| crystal | space group | case | functional | remark | surface energy [J/m²] |
|---|---|---|---|---|---|
| delta-titanium(III) nitride | - | (001) slab, d_slab = 10.5 Å | WC | doubtful: it includes the strain energy of another functional's geometry | 1.4 |
| titanium ruthenium oxide TiRuO₄ | P4̄2₁m | (100) slab, d_slab = 7.0 Å | r2SCAN+SOC | doubtful: it includes the strain energy of another functional's geometry | 1.4 |